First-principles data

Within r²SCAN, O at the Σ9 (111)/(-1-15)[1-10] asymmetric tilt grain boundary in fcc Cu (one solute atom per 1.00 nm²) (remark: this method missed its lab check) is found to have a solute trapping energy at the most stable trap site relative to an interstitial site in bulk Cu, negative if trapped of -0.83 eV.

Within r²SCAN, interfacial O in the Cu(111)/N-TiN(111) coincidence interface (N-terminated TiN) (substitution at the most compressed Cu site, coverage one solute per 0.66 nm², 4 and 3 surface cells matched, relative rotation 30°, TiN strained -2.4% and -2.4%) (remark: not checked against measurements; an idealized interface, with no sites tried inside the TiN) is found to have a solute binding energy relative to an interstitial site in bulk Cu, negative if bound of -0.16 eV.

Within PBEsol, O at the coincidence interface of Cu(111) with Ta-terminated WC-type TaN(0001) (one solute atom per 0.66 nm², matched at 4:3 surface cells, rotated by 30°, TaN strained by -0.6% and -0.6%) (remark: not checked against measurements; an idealized interface, with no sites tried inside the TaN) is found to have a solute trapping energy at the most stable trap site relative to an interstitial site in bulk Cu, negative if trapped of -2.74 eV.

Within r2SCAN+rVV10, B at the coincidence interface of Cu(111) with two sheets of graphene (substituting on the most open Cu site, one solute atom per 0.66 nm², matched at 12:13 surface cells, rotated by 16.1°, graphene strained by -1.5% and -1.5%) (remark: not checked against measurements; an idealized interface, with no sites tried inside the graphene) is found to have a solute binding energy relative to an interstitial site in bulk Cu, negative if bound of -0.33 eV.

O at the coincidence interface of Cu(111) with O-terminated α-quartz SiO2(0001) (1 solute per 0.66 nm², 4:1 surface unit cell match, twist angle 0°, SiO2 strain 2.8% and 2.8%) was studied in PBEsol (remark: not checked against measurements; an idealized interface, with no sites tried inside the SiO2), where its solute trapping energy at the most stable trap site relative to an interstitial site in bulk Cu, negative if trapped equals -1.29 eV.

H at the Cu/β-Si3N4 coincidence phase boundary, (111) plane of Cu against (0001) plane of β-Si3N4 (substituting for Cu 0.2 Å from the interface plane, towards the Si3N4, one solute atom per 0.50 nm², matched at 9:1 surface cells, rotated by 0°, Si3N4 strained by -0.3% and -0.3%) was studied in r²SCAN (remark: not checked against measurements; an idealized interface, with no sites tried inside the Si3N4; the solute relaxes over 1 Å off that site), where its solute binding energy relative to an interstitial site in bulk Cu, negative if bound equals -0.33 eV.